When the reaction O-GaEt2* + O3 → O-GaEt(CH2CH2-OOOH)* (oxidant's insertion; following O-H* + GaEt3 → O-GaEt2* + C2H6; the grafted Ga is bonded to one O and one OH of the surface) on α-cristobalite SiO2(101) terminated by 4.9 non-geminal single silanol groups per nm² (1.63 nm² surface cell) is calculated with transition-state theory on rev-vdW-DF2//r2SCAN+rVV10 (remark: not checked against measurements; a higher saddle may lie on the way; a lower path may exist; its electronic state is in doubt; one determinant describes ozone poorly), the decadic logarithm of the rate per available site in 1/s, from the gas phase over the barrier, at 1 Torr and 200 °C is 4.3, the decadic logarithm of the rate per available site in 1/s, from the gas phase over the barrier, at 1 Torr and 300 °C is 3.9 and the decadic logarithm of the rate per available site in 1/s, from the gas phase over the barrier, at 1 Torr and 400 °C is 3.6.
When the etch step (*Ge)GeF3 + HF(g) → *GeH + GeF4(g) (HF breaking the last Ge-Ge back bond; once the site has reacted with 2 F2) on F/Ge(110) at a coverage of one F on every top-layer Ge atom (1.36 nm² surface cell) is calculated with transition-state theory on rev-vdW-DF2//r2SCAN+rVV10 (remark: r2SCAN+rVV10 missed its lab check on barriers), the log base 10 of the number of barrier crossings per second per open site from the gas at 25 °C and 1 Torr is -26.1, the log base 10 of the number of barrier crossings per second per open site from the gas at 250 °C and 1 Torr is -13.7, the log base 10 of the number of barrier crossings per second per open site from the gas at 600 °C and 1 Torr is -7.0, the log10 of the elementary-step rate constant in s⁻¹ from the adsorbed state at T = 25 °C is -19.6 and the log10 of the elementary-step rate constant in s⁻¹ from the adsorbed state at T = 250 °C is -6.2.
We ran transition-state theory on rev-vdW-DF2//r2SCAN+rVV10 on the reaction GeH3SiH3(g) → GeH3* + SiH3* (dissociative adsorption) at neighbouring atoms of two dimers in one row (bare Si and bare Si) on otherwise H-covered Si(001)-2×1 (2.36 nm² cell) (remark: r2SCAN+rVV10 missed its lab check on barriers) and found that its decadic logarithm of the rate per available site in 1/s, from the gas phase over the barrier, at 1 Torr and 400 °C is 3.5, its decadic logarithm of the rate per available site in 1/s, from the gas phase over the barrier, at 1 Torr and 600 °C is 3.0, its decadic logarithm of the rate per available site in 1/s, from the gas phase over the barrier, at 1 Torr and 800 °C is 2.7, its decadic logarithm of the rate per available site in 1/s, from the gas phase over the barrier, at 1 Torr and 1000 °C is 2.6, its log10 k_ads→TS (k in s⁻¹) at 400 °C is 10.4 and its log10 k_ads→TS (k in s⁻¹) at 600 °C is 10.8.